Calculated properties

Crystal & System & Functional & Remark & Areal number density of film Sc to electrode Zr contacts [per nm²] & Closest Sc(film)···Zr(electrode) contact [Å] & Average Sc–Zr contact length (Sc in the film, Zr in the electrode) [Å] \\
\hline
shorted metal/Al₀.₇₅Sc₀.₂₅N/metal structure ((0001)-oriented wurtzite film, Zr(0001) electrodes) & 8 cation planes thick, ordered alloy with zigzag chains of the rarer cation, hcp Zr strained to fit the film, single domain, at the interface that the polarization points away from & r2SCAN+rVV10 & not checked against measurements; an interface reacted & 8.4 & 2.97 & 3.01 \\